First-principles data

Task: estimate the r2SCAN+SOC + Boltzmann transport with a constant mean free path result for Hg$_{3}$Y (P6$_{3}$/mmc, no. 194) (r²SCAN geometry) (remark: the same calculation in r2SCAN missed its lab check; the mean Hall coefficient's sign depends on the scattering that is assumed).
Answer: ordinary weak-field Hall coefficient at 295 K (negative if electron-like) (field along a) -1.53 ×10⁻¹⁰ m³/C, ordinary weak-field Hall coefficient at 295 K (negative if electron-like) (field along c) 1.52 ×10⁻¹⁰ m³/C and ordinary weak-field Hall coefficient at 295 K (negative if electron-like) (averaged over directions) -0.516 ×10⁻¹⁰ m³/C

Task: estimate the PBEsol + Boltzmann transport with a constant relaxation time result for Ti3Rh2In3 (P-62m) (r2SCAN structure) (remark: the same calculation in r2SCAN missed its lab check on Hall coefficients for a constant mean free path; a component's sign depends on the scattering that is assumed; so anisotropic that a polycrystal's value can lie far from the mean).
Answer: ordinary weak-field Hall coefficient at 295 K (negative if electron-like) (field along a) 1.25 ×10⁻¹⁰ m³/C, ordinary weak-field Hall coefficient at 295 K (negative if electron-like) (field along c) -10.8 ×10⁻¹⁰ m³/C and ordinary weak-field Hall coefficient at 295 K (negative if electron-like) (averaged over directions) -2.78 ×10⁻¹⁰ m³/C

Q: What does r2SCAN + Boltzmann transport with a constant mean free path give for LaTe$_{3}$ (lanthanum tritelluride) (Cmcm, no. 63) (DFT-r2SCAN optimised structure, a$_{0}$ < c$_{0}$ < b$_{0}$) (remark: this method missed its lab check; without dispersion, so weakly bound layers or chains may lie too far apart; may not be converged; so anisotropic that a polycrystal's value can lie far from the mean; numerically unsure, as it hardly conducts in one direction)?
A: The ordinary weak-field Hall coefficient at 295 K (negative if electron-like) (field along a) is -5.34 ×10⁻¹⁰ m³/C, the ordinary weak-field Hall coefficient at 295 K (negative if electron-like) (field along b) is 0.024 ×10⁻¹⁰ m³/C, the ordinary weak-field Hall coefficient at 295 K (negative if electron-like) (field along c) is -6.01 ×10⁻¹⁰ m³/C and the ordinary weak-field Hall coefficient at 295 K (negative if electron-like) (averaged over directions) is -3.78 ×10⁻¹⁰ m³/C.

Task: estimate the HSE06 + Boltzmann transport with a constant relaxation time result for Pd$_{2}$Zr (I4/mmm, no. 139) (r²SCAN geometry) (remark: the same calculation in r2SCAN missed its lab check on Hall coefficients for a constant mean free path; the lattice has imaginary phonons at 295 K in one or more functionals; the mean Hall coefficient's sign depends on the scattering that is assumed; so anisotropic that a polycrystal's value can lie far from the mean).
Answer: ordinary weak-field Hall coefficient at 295 K (negative if electron-like) (field along a) -6.00 ×10⁻¹⁰ m³/C, ordinary weak-field Hall coefficient at 295 K (negative if electron-like) (field along c) 0.865 ×10⁻¹⁰ m³/C and ordinary weak-field Hall coefficient at 295 K (negative if electron-like) (averaged over directions) -3.71 ×10⁻¹⁰ m³/C

Q: What does r2SCAN+SOC + Boltzmann transport with a constant relaxation time give for AlPtZr (P$\bar{6}$2c, no. 190) (r²SCAN geometry) (remark: the same calculation in r2SCAN missed its lab check on Hall coefficients for a constant mean free path; so anisotropic that a polycrystal's value can lie far from the mean)?
A: The ordinary weak-field Hall coefficient at 295 K (negative if electron-like) (field along a) is -6.30 ×10⁻¹⁰ m³/C, the ordinary weak-field Hall coefficient at 295 K (negative if electron-like) (field along c) is 19.3 ×10⁻¹⁰ m³/C and the ordinary weak-field Hall coefficient at 295 K (negative if electron-like) (averaged over directions) is 2.22 ×10⁻¹⁰ m³/C.

Q: What does PBEsol + Boltzmann transport with a constant relaxation time give for heazlewoodite (nickel subsulphide) (r²SCAN geometry) (remark: the same calculation in r2SCAN missed its lab check on Hall coefficients for a constant mean free path)?
A: The ordinary weak-field Hall coefficient at 295 K (negative if electron-like) (field along a) is -0.787 ×10⁻¹⁰ m³/C, the ordinary weak-field Hall coefficient at 295 K (negative if electron-like) (field along c) is -1.63 ×10⁻¹⁰ m³/C and the ordinary weak-field Hall coefficient at 295 K (negative if electron-like) (averaged over directions) is -1.07 ×10⁻¹⁰ m³/C.

Q: What does RPBE + Boltzmann transport with electron-phonon scattering give for L12 Al$_{3}$Lu (remark: the same calculation in r2SCAN missed its lab check on Hall coefficients for a constant mean free path)?
A: The ordinary weak-field Hall coefficient at 295 K (negative if electron-like) is -2.61 ×10⁻¹⁰ m³/C and the phonon-limited Hall mobility at 295 K is 29 cm²/(V s).

Q: What does HSE06 + Boltzmann transport with a constant mean free path give for ScAuSi (P-6m2) (r2SCAN structure) (remark: the same calculation in r2SCAN missed its lab check; a component's sign depends on the scattering that is assumed)?
A: The ordinary weak-field Hall coefficient at 295 K (negative if electron-like) (field along a) is -38.9 ×10⁻¹⁰ m³/C, the ordinary weak-field Hall coefficient at 295 K (negative if electron-like) (field along c) is 84.2 ×10⁻¹⁰ m³/C and the ordinary weak-field Hall coefficient at 295 K (negative if electron-like) (averaged over directions) is 2.16 ×10⁻¹⁰ m³/C.

Q: What does LAK + Boltzmann transport with a constant mean free path give for LiAg (I41/amd) (r2SCAN structure) (remark: the same calculation in r2SCAN missed its lab check; the lattice has imaginary phonons at 295 K in one or more functionals; the mean Hall coefficient's sign depends on the scattering that is assumed)?
A: The ordinary weak-field Hall coefficient at 295 K (negative if electron-like) (field along a) is -1.16 ×10⁻¹⁰ m³/C, the ordinary weak-field Hall coefficient at 295 K (negative if electron-like) (field along c) is -1.15 ×10⁻¹⁰ m³/C and the ordinary weak-field Hall coefficient at 295 K (negative if electron-like) (averaged over directions) is -1.15 ×10⁻¹⁰ m³/C.

Task: estimate the PBEsol + Boltzmann transport with a constant relaxation time result for CaCdPt (Pnma, no. 62) (DFT-r2SCAN optimised structure, b$_{0}$ < a$_{0}$ < c$_{0}$) (remark: the same calculation in r2SCAN missed its lab check on Hall coefficients for a constant mean free path).
Answer: ordinary weak-field Hall coefficient at 295 K (negative if electron-like) (field along a) 0.745 ×10⁻¹⁰ m³/C, ordinary weak-field Hall coefficient at 295 K (negative if electron-like) (field along b) -1.42 ×10⁻¹⁰ m³/C, ordinary weak-field Hall coefficient at 295 K (negative if electron-like) (field along c) -0.375 ×10⁻¹⁰ m³/C and ordinary weak-field Hall coefficient at 295 K (negative if electron-like) (averaged over directions) -0.349 ×10⁻¹⁰ m³/C

Q: What does LAK + Boltzmann transport with a constant relaxation time give for AlLa (Cmcm, no. 63) (r2SCAN-optimized geometry, lattice parameters a > b > c) (remark: the same calculation in r2SCAN missed its lab check on Hall coefficients for a constant mean free path; so anisotropic that a polycrystal's value can lie far from the mean)?
A: The ordinary weak-field Hall coefficient at 295 K (negative if electron-like) (field along a) is -14.1 ×10⁻¹⁰ m³/C, the ordinary weak-field Hall coefficient at 295 K (negative if electron-like) (field along b) is 14.8 ×10⁻¹⁰ m³/C, the ordinary weak-field Hall coefficient at 295 K (negative if electron-like) (field along c) is -23.2 ×10⁻¹⁰ m³/C and the ordinary weak-field Hall coefficient at 295 K (negative if electron-like) (averaged over directions) is -7.48 ×10⁻¹⁰ m³/C.

Q: What does PBEsol + Boltzmann transport with a constant relaxation time give for Pt$_{3}$Sc$_{2}$Si$_{2}$ (Pbam, no. 55) (r2SCAN-relaxed structure, c < a < b) (remark: the same calculation in r2SCAN missed its lab check on Hall coefficients for a constant mean free path; the mean Hall coefficient's sign depends on the scattering that is assumed; so anisotropic that a polycrystal's value can lie far from the mean)?
A: The ordinary weak-field Hall coefficient at 295 K (negative if electron-like) (field along a) is 20.7 ×10⁻¹⁰ m³/C, the ordinary weak-field Hall coefficient at 295 K (negative if electron-like) (field along b) is -9.86 ×10⁻¹⁰ m³/C, the ordinary weak-field Hall coefficient at 295 K (negative if electron-like) (field along c) is -5.25 ×10⁻¹⁰ m³/C and the ordinary weak-field Hall coefficient at 295 K (negative if electron-like) (averaged over directions) is 1.85 ×10⁻¹⁰ m³/C.

Task: estimate the r2SCAN+SOC + Boltzmann transport with a constant mean free path result for Cs$_{7}$O (P$\bar{6}$m2, no. 187) (r²SCAN geometry) (remark: the same calculation in r2SCAN missed its lab check).
Answer: ordinary weak-field Hall coefficient at 295 K (negative if electron-like) (field along a) -16.6 ×10⁻¹⁰ m³/C, ordinary weak-field Hall coefficient at 295 K (negative if electron-like) (field along c) -2.06 ×10⁻¹⁰ m³/C and ordinary weak-field Hall coefficient at 295 K (negative if electron-like) (averaged over directions) -11.8 ×10⁻¹⁰ m³/C

Task: estimate the r2SCAN+SOC + Boltzmann transport with a constant relaxation time result for V2IrB2 (Pnnm) (r2SCAN structure, axes c < a < b) (remark: the same calculation in r2SCAN missed its lab check on Hall coefficients for a constant mean free path; a component's sign depends on the scattering that is assumed; so anisotropic that a polycrystal's value can lie far from the mean).
Answer: ordinary weak-field Hall coefficient at 295 K (negative if electron-like) (field along a) -1.47 ×10⁻¹⁰ m³/C, ordinary weak-field Hall coefficient at 295 K (negative if electron-like) (field along b) 0.324 ×10⁻¹⁰ m³/C, ordinary weak-field Hall coefficient at 295 K (negative if electron-like) (field along c) -0.620 ×10⁻¹⁰ m³/C and ordinary weak-field Hall coefficient at 295 K (negative if electron-like) (averaged over directions) -0.588 ×10⁻¹⁰ m³/C

Q: What does HSE06 + Boltzmann transport with a constant relaxation time give for Ge$_{2}$Ru$_{2}$Y (I4/mmm, no. 139) (r²SCAN geometry) (remark: the same calculation in r2SCAN missed its lab check on Hall coefficients for a constant mean free path)?
A: The ordinary weak-field Hall coefficient at 295 K (negative if electron-like) (field along a) is 3.26 ×10⁻¹⁰ m³/C, the ordinary weak-field Hall coefficient at 295 K (negative if electron-like) (field along c) is -1.11 ×10⁻¹⁰ m³/C and the ordinary weak-field Hall coefficient at 295 K (negative if electron-like) (averaged over directions) is 1.81 ×10⁻¹⁰ m³/C.

Task: estimate the PBEsol + Boltzmann transport with a constant mean free path result for Ca2Rh5B4 (Fmmm) (r2SCAN structure, axes a < b < c) (remark: the same calculation in r2SCAN missed its lab check).
Answer: ordinary weak-field Hall coefficient at 295 K (negative if electron-like) (field along a) 1.47 ×10⁻¹⁰ m³/C, ordinary weak-field Hall coefficient at 295 K (negative if electron-like) (field along b) 6.55 ×10⁻¹⁰ m³/C, ordinary weak-field Hall coefficient at 295 K (negative if electron-like) (field along c) 6.51 ×10⁻¹⁰ m³/C and ordinary weak-field Hall coefficient at 295 K (negative if electron-like) (averaged over directions) 4.84 ×10⁻¹⁰ m³/C